DFT results

[r2SCAN-D4//ωB97X-D3(BJ)] gaseous CuO2, name: copper dioxide (remark: not checked against measurements; a ground state's spin is unsure): IE_ad (rearranged cation structure) = 11.05 eV
[B2GP-PLYP-D3(BJ)//ωB97X-D3(BJ)] gaseous NiF(dmap), name: (1-dimethylamino-2-propoxo)fluoronickel (remark: not checked against measurements; spin-contaminated): adiabatic IE = 8.91 eV
[ωB97M-V//ωB97X-D3(BJ)] gaseous SiH(thf), name: hydrido(tetrahydrofuran)silicon (remark: not checked against measurements): adiabatic IE = 5.50 eV
[r2SCAN-D4//ωB97X-D3(BJ)] gaseous AlClBr, name: bromochloroaluminium: adiabatic IE = 7.81 eV
[ωB97M-V//ωB97X-D3(BJ)] gaseous In(MeCp), name: (methylcyclopentadienyl)indium (remark: not checked against measurements; a structure keeps a stray imaginary mode): adiabatic IE = 7.49 eV
[ωB97M-V//ωB97X-D3(BJ)] gaseous SnMe2(OCH2CF3), name: dimethyl(2,2,2-trifluoroethoxo)tin (remark: not checked against measurements): adiabatic IE = 6.52 eV
[r2SCAN-D4//ωB97X-D3(BJ)] gaseous AlH2, name: aluminium dihydride: adiabatic IE = 7.28 eV
[r2SCAN-D4//ωB97X-D3(BJ)] gaseous Fe(CO)3(NMe3), name: tricarbonyl(trimethylamine)iron (remark: not checked against measurements; a ground state's spin is unsure): adiabatic IE = 6.94 eV
[CCSD(T)//ωB97X-D3(BJ)] gaseous TiClI, name: chloroiodotitanium (remark: not checked against measurements): adiabatic IE = 7.93 eV
[B2GP-PLYP-D3(BJ)//ωB97X-D3(BJ)] gaseous ReO2F3, name: trifluorodioxorhenium (remark: not checked against measurements): adiabatic IE = 13.03 eV, VEA = 2.26 eV, adiabatic electron affinity Eea = 2.90 eV, negative-ion vertical detachment energy = 3.30 eV
[ωB97M-V//ωB97X-D3(BJ)] gaseous PCl2(NEt2), name: dichloro(diethylamino)phosphine (remark: not checked against measurements; the ion is at best metastable): adiabatic IE = 8.44 eV
[B2GP-PLYP-D3(BJ)//ωB97X-D3(BJ)] gaseous BH2(NEt2), name: (diethylamino)borane (remark: not checked against measurements): adiabatic IE = 8.87 eV